DFT results

[ωB97M-V//r2SCAN+rVV10] methylated amorphous SiO2 (a model of SiOCH), with 2.8 Si-CH3 and 1.4 OH per nm², carrying the product of O-H* + Ru(PhEt)(Et-chd) → O-Ru(PhEt)(Et-chd·H)*, reaction Ru(PhEt)(Et-chd·H)* + H2 → RuH(PhEt)(Et-chd·H)* + H* (with that H on an atom that held the fragment), 1.45 nm² surface unit cell (remark: not checked against measurements; a lower path may exist; one patch of a glass that a learned potential made; the slab may have a lower form): activation barrier (from the adsorbed state) = 1.15 eV, transition-state energy (relative to the separated reactants) = 1.09 eV
[scalar-relativistic PBE0] isolated neutral N–Se diatomic system, lowest state found, E(AB) − E(A) − E(B) (remark: not checked against measurements): interaction energy (0.125 Å apart) = 11202.5 eV, interaction energy (0.15 Å apart) = 8060.8 eV, interaction energy (0.2 Å apart) = 4610.5 eV, interaction energy (0.25 Å apart) = 2936.7 eV, interaction energy (0.3 Å apart) = 1999.4 eV, interaction energy (0.35 Å apart) = 1367.5 eV
[r2SCAN on r2SCAN+rVV10 geometries] a free-standing (011) film of 8 cation layers cut from polar orthorhombic (Pca21) ZrO2, polar axis c, with 3 HF taken up on each face per 38 Å² cell (remark: not checked against measurements; includes the effect of the field from its faces' net charge): excess energy per surface area (mean of both faces, relative to the crystal and free HF at 0 K) = -0.801 J/m², energy relative to the bulk monoclinic (P21/c) phase and free HF at 0 K = -186.5 meV per cation
[r2SCAN with HSE06 band edges] B-Ta2O5 (space group C2/c), interstitial Ti (remark: a lower state may be missing; less sure for a partly filled d or f shell; the host's gap is unsure): transition level above valence band (+4/+3) = 3.43 eV, transition level below conduction band (+4/+3) = 1.31 eV
[LAK on r2SCAN geometries] monoclinic β-Ga₂O₃ (C2/m) with 5.56% of the O atoms replaced by Cl (3.2×10²¹ cm⁻³), periodic array of neutral dopants, site beside 3 Ga (1 of them tetrahedral), at the undoped r2SCAN lattice, no spin-orbit coupling (remark: the same calculation in HSE06 missed its lab check): computed change in the band gap (undoped host with as many electrons in jellium) = -0.023 eV, rise of the absorption edge (undoped host with as many electrons in jellium) = 1.880 eV, optical effective mass (undoped host with as many electrons in jellium) = 0.585 m_e, unscreened plasma energy (undoped host with as many electrons in jellium) = 2.73 eV
[HSE06 + Boltzmann transport with a constant mean free path] Re2C (space group P63/mmc), r2SCAN structure (remark: the same calculation in r2SCAN missed its lab check; so anisotropic that a polycrystal's value can lie far from the mean): apparent carrier density from the size of the mean Hall coefficient at 295 K = 22.8 ×10²² cm⁻³, Hall mobility at 295 K per nm of mean free path = 0.245 cm²/(V s)
[r2SCAN+rVV10] clean TiN(100), reaction RuCp2 → C10H9Ru* + H* (by C-H scission, on the surface's metal atoms; RuCp2 = bis(cyclopentadienyl)ruthenium) at a full inhibitor layer of trimethoxy(propyl)silane (bound by Si(nPr)(OMe)3 → SiC5H13O2* + CH3O*; 1.7 per nm²), 1.78 nm² surface unit cell (remark: not checked against measurements): reaction energy (from the separated reactants to the adsorbed products) = 1.81 eV
[r2SCAN+rVV10] single Cu adatom on Ru(0001) with Mo in a quarter of its top layer (remark: not checked against measurements; the added element's arrangement is assumed): hopping diffusion barrier in the easiest direction = 0.233 eV
[rev-vdW-DF2//r2SCAN+rVV10] bare W(110), reaction Hf(NMe2)4 → C8H23HfN4* + H* (by C-H scission; Hf(NMe2)4 = tetrakis(dimethylamido)hafnium), 1.13 nm² cell (remark: not checked against measurements): reaction energy (from the separated reactants to the adsorbed products) = -4.13 eV
[ωB97M-V//ωB97X-D3(BJ)] gaseous GaMeF2, name: difluoro(methyl)gallium: Ga 4p share of the extra electron's orbital in the relaxed anion = 32 %, Ga 4s share of the extra electron's orbital in the relaxed anion = 31 %, F 2p share of the extra electron's orbital in the relaxed anion = 10 %, C 2p share of the extra electron's orbital in the relaxed anion = 10 %, share of the extra electron's orbital in the relaxed anion that lies outside the free atoms' occupied shells = 11 %, root-mean-square radius of the extra electron's orbital in the relaxed anion = 2.0 Å
[HISS] monoclinic HfO₂ (space group P2₁/c, No. 14), Al(Hf)–Hᵢ complex, total magnetization (μB): 1 for q = -1, 0 for q = -2, metastable minimum for q = -2 (remark: one charge is never the lowest (negative U); depends on the cell's size): mass-weighted displacement ΔQ between the charge states (-1/-2) = 2.61 amu^½ Å, largest displacement of an atom between the charge states (-1/-2) = 0.14 Å
[rev-vdW-DF2] substitutional Sn on the B site (Sn_B) in freestanding monolayer h-BN (remark: such values missed their lab check): transition level above valence band (0/-1) = 1.69 eV, transition level relative to the vacuum level (0/-1) = -4.28 eV
[HSE06-D3//r2SCAN+rVV10] AlCl3 adsorbed on bare GaN(10-10), coverage 1.01 per nm², reacted: split into AlCl2 (on Ga and N) and Cl (on Ga), 1 Al-Cl bond opened (remark: not checked against measurements; counts from the monomer, though the vapour can be largely dimers; other products may be lower): reactive adsorption energy from the gas (negative if exothermic) = -3.84 eV
[r2SCAN+rVV10//rev-vdW-DF2] the reaction Mo(Cp)* → Mo(cyclo[CCHCHCHCH])* + H* on Mo(110) (remark: this method puts whole depositions too far uphill): reaction energy (each species adsorbed separately) = -0.35 eV
[HSE06 on r2SCAN geometries] amorphous mixed oxide of indium, gallium and zinc in the atomic proportions 5:1:6, O atom (bonded to 2 In and 2 Zn; 2.99 Å from the defect) at an O vacancy holding one H (charge +1; as H on metal; the missing O was bonded to 1 In, 1 Ga and 1 Zn; nearest metals Ga at 1.8 Å, In at 2.0 Å, Zn at 2.8 Å, In at 3.4 Å and Zn at 3.7 Å) (remark: such values missed their lab check; a learned potential made the glass): quadrupole coupling C_Q of ¹⁷O = -2.98 MHz
[r2SCAN+rVV10//rev-vdW-DF2] the reaction Al(N(CH3)2)F2* → AlF2* + N(CH3)2* on Al-terminated Al3Ti(110) (remark: the same calculation in rev-vdW-DF2 missed its lab check): activation barrier from the adsorbed reactant = 1.04 eV, energy of the transition state relative to the gas-phase reactant = -1.71 eV
[DFT-HSE06] α-Al2O3 (space group R-3c), C on Al's site next to C on Al's site, in its lowest form at each charge (remark: the supercell may bias an open shell's anisotropy; not checked against measurements): lowest principal value of the elastic dipole (positive if it expands the crystal) (charge +4, Fermi level at the valence band top) = -8.4 eV, middle principal value of the elastic dipole (positive if it expands the crystal) (charge +4, Fermi level at the valence band top) = -3.9 eV, highest principal value of the elastic dipole (positive if it expands the crystal) (charge +4, Fermi level at the valence band top) = 47.9 eV
[HSE06 on r2SCAN+rVV10 geometries] t-HfO₂:Al (P42/nmc) with 6.25% Al on the cation sublattice and 1.56% charge-compensating V_O on the O sublattice, Hf₃₀Al₂O₆₃ SQS supercell, one configuration, matched to the polar phase's (111) plane at +2% biaxial strain, own lowest-energy orientation (remark: the same calculation in r2SCAN+rVV10 missed its lab check; the tetragonal cell is distorted, and is tetragonal only on average): energy relative to the polar Pca21 film = 22.2 meV per formula unit
[harmonic transition-state theory on r2SCAN+rVV10//rev-vdW-DF2] the reaction CH3C(CH3)C(CH3)CH3* → CH3C(CH2)C(CH3)CH3* + H* on Ru/Si-terminated CsCl-type RuSi(110) (remark: the same calculation in rev-vdW-DF2 missed its lab check on barriers): log10 of the forward rate constant in s⁻¹ (200 °C) = 4.4, log10 of the forward rate constant in s⁻¹ (300 °C) = 5.9, log10 of the forward rate constant in s⁻¹ (400 °C) = 7.0, log10 of the backward rate constant in s⁻¹ (300 °C, per site at unit coverages) = 6.7, log10 of the reaction probability per collision from the gas (300 °C) = -5.6
[DFT-PBEsol] polar Pca2₁ HfO₂ containing Y on 6.25% of cation sites together with compensating O-site vacancies on 1.56% of O sites, (001) growth plane, 0% biaxial strain, disorder represented by a single quasi-random Hf₃₀Y₂O₆₃ supercell (remark: not checked against measurements): mean static permittivity (at fixed strain) = 22.3, static permittivity normal to the film (at fixed strain) = 23.0, mean optical permittivity = 5.06, static permittivity along the long axis a (at fixed strain) = 19.8, static permittivity along b (at fixed strain) = 24.1, static permittivity along the polar axis c (at fixed strain) = 23.0
[RPBE//rev-vdW-DF2] ring-opening of surface-bound cyclo[C(C)CCHCHCH] into CCHCHCHCC* on the aluminum/scandium-terminated (111) facet of Al₃Sc (remark: not checked against measurements): reaction energy (each species adsorbed separately) = 0.32 eV
[B2GP-PLYP-D3(BJ)//ωB97X-D3(BJ)] gaseous Co(MeCp)(CO), name: carbonyl(methylcyclopentadienyl)cobalt (remark: the singlet is spin-contaminated, so the true gap is probably about twice this; spin-contaminated): electronic energy of the singlet relative to the triplet = 0.39 eV
[r2SCAN+rVV10] B in place of Al paired with O in place of N at the 180° domain wall on (10-10) in wurtzite AlN, the zigzag inversion boundary IDB*, charge +1, defect at (0.333, 0.667, 0) and (-0.333, 0.333, 0) of the non-polar parent's cell, one defect per 93 Å² of wall: shortest bond of B (at its best place at the wall) = 1.52 Å, Bader charge of B (at its best place at the wall) = 2.26 e, shortest bond of O (at its best place at the wall) = 1.82 Å, Bader charge of O (at its best place at the wall) = -1.75 e, shortest bond of B (in its preferred domain) = 1.53 Å, Bader charge of B (in its preferred domain) = 2.25 e
[PBEsol + Boltzmann transport with a constant mean free path] Rh6Sn4B (space group P63/mmc), r2SCAN structure (remark: the same calculation in r2SCAN missed its lab check; a component's sign depends on the scattering that is assumed; so anisotropic that a polycrystal's value can lie far from the mean): ordinary weak-field Hall coefficient at 295 K (negative if electron-like) (field along a) = 8.88 ×10⁻¹⁰ m³/C, ordinary weak-field Hall coefficient at 295 K (negative if electron-like) (field along c) = 1.41 ×10⁻¹⁰ m³/C, ordinary weak-field Hall coefficient at 295 K (negative if electron-like) (averaged over directions) = 6.39 ×10⁻¹⁰ m³/C